Simulation summary

Zr incorporated on the Ga sublattice in cubic GaAs (charge +1, atom: As with 4 Ga at 2.45 to 2.46 Å, 4.7 Å from the defect) was studied in r2SCAN ΔSCF (remark: such values missed their lab check; one k-point can split like atoms by about 0.3 eV), where its E<sub>B</sub>(As 3d) − E<sub>B</sub>(As 3d, perfect crystal) equals 0.22 eV, its initial-state As 3d binding-energy shift with respect to the pristine crystal equals 0.22 eV and its screening contribution to the As 3d binding-energy shift with respect to the pristine crystal equals 0.00 eV. The H interstitial paired with a Ga vacancy defect in CuAu-type In<sub>0.5</sub>Ga<sub>0.5</sub>As (In and Ga in alternate (001) planes (the real alloy is mostly random), charge -2, atom: As with 1 H at 1.51 Å, 1 Ga at 2.46 Å and 2 In at 2.62 Å, 1.5 Å from the defect) was studied in r2SCAN ΔSCF (remark: such values missed their lab check; one k-point can split like atoms by about 0.3 eV), where its E<sub>B</sub>(As 3d) − E<sub>B</sub>(As 3d, perfect crystal) equals -0.03 eV, its initial-state As 3d binding-energy shift with respect to the pristine crystal equals -0.26 eV and its screening contribution to the As 3d binding-energy shift with respect to the pristine crystal equals 0.23 eV.